Calculated properties

[DFT-PBEsol] CdTe (Pmmn), (001) surface, film 13.8 angstroms in thickness: surface formation energy = 0.4 J/m2
[MACE-MPA-0 (machine-learned potential)] BaSbAsO6 (P312), (11-20) surface, 5.1 Å film: surface formation energy = 0.7 J/m2
[r2SCAN+SOC] Mg3Sc12Zr (P4/mmm), La substituting for Sc (site 2 of 5), 1 in 24 (remark: doubtful: it includes the strain energy of another functional's geometry): substitution energy E_sub = 0.4 eV
[DFT-r2SCAN] In2Al2AsSb3 (P-4m2), neutral V_Al defect, simulation box of 32 atoms: theoretical maximum gap around the Fermi energy = 0.445 eV, theoretical energy gap between occupied and unoccupied states = 0.000 eV
[optB88-vdW] In6GaSn2 (C2/m), (100) surface, film 6.2 angstroms in thickness (remark: doubtful: it includes the strain energy of another functional's geometry): surface formation energy = 0.4 J/m2
[vdW-DF-cx] Nb2PN (P6_3/mmc): density of states within about 0.4 eV of the Fermi energy = 0.551 states/eV per atom
[DFT-PBEsol] Ti2PtPd (Cmmm), Au_Pd defect, 1 of 8 replaced: density of states within about 0.4 eV of the Fermi energy = 1.060 states/eV per atom
[DFT (LDA)] Ge2Si (C2), (001) surface, slab thickness 12.1 Å, H-passivated: theoretical E_g (direct) = 1.448 eV
[SevenNet-0 (machine-learned potential)] TiHg2Cd (P4/mmm), neutral V_Cd defect, 32-atom cell, chemical potentials of the pure elements: ΔE_f = 0.2 eV
[DFT (LDA)] MnRh6Al5 (Cmmm), (010) surface, film 12.6 angstroms in thickness: net magnetization = 0.4 μB per atom
[DFT-HSE06] MnPt2Se6, neutral V_Pt defect in a sheet, simulation box of 27 atoms: theoretical maximum gap around the Fermi energy = 0.606 eV, theoretical energy gap between occupied and unoccupied states = 0.606 eV, total magnetization of the cell = 9 μ_B, max. atomic spin moment m_s = 3.723 μ_B
[DFT-HSE06] BaMoO3 (R-3m), neutral V_Mo defect (site 1 of 2), simulation box of 30 atoms: max. atomic spin moment m_s = 1.168 μ_B